Calculated properties

rev-vdW-DF2//r2SCAN+rVV10 gives thiophene adsorbed on OH-terminated amorphous SiO2 (4.1 OH nm⁻²) (1.45 nm² cell) (remark: not checked against measurements; one patch of a glass that a learned potential made; the reference surface relaxed to a lower form; the slab has a lower form) an E_ads of the molecule (negative = bound) of -0.65 eV.
LAK ΔSCF on r2SCAN geometries predicts that a Ga atom (with a share of the trapped electrons; neighbours O at 1.85, 1.89 and 1.91 Å; nearest metal Ga at 2.57 Å; 1.72 Å from the defect) at an O vacancy (charge 0; the missing O was bonded to 1 In and 2 Ga; nearest metals Ga at 1.5 Å, Ga at 1.7 Å, In at 2.4 Å, In at 3.2 Å and Ga at 3.6 Å) in amorphous InGaZnO4 generated with a cooling rate of 3 K/ps (remark: not checked against measurements; a learned potential made the glass) has a Ga 2p chemical shift in binding energy, referenced to the average of all Ga sites in the defect-free film of -0.20 eV.
transition-state theory on rev-vdW-DF2//r2SCAN+rVV10 predicts that the reaction Ru(cymene)(chd) → Ru(cymene)* + chd (Ru(cymene)(chd) = (1,3-cyclohexadiene)(p-cymene)ruthenium) on OH-terminated amorphous HfO2 (6.7 OH nm⁻²) (1.19 nm² cell, gas at 10 Pa) (remark: this method missed its lab check on sticking probabilities; a lower path may exist; crowded by its periodic images; one patch of a glass that a learned potential made; with estimated vibrations) has a log10 of the net rate per site in s⁻¹ at 150 °C, ignoring competing reactions of -28.0, a log10 of the net rate per site in s⁻¹ at 250 °C, ignoring competing reactions of -23.2, a log10 of the net rate per site in s⁻¹ at 350 °C, ignoring competing reactions of -19.9 and a log10 of the net rate per site in s⁻¹ at 450 °C, ignoring competing reactions of -17.5.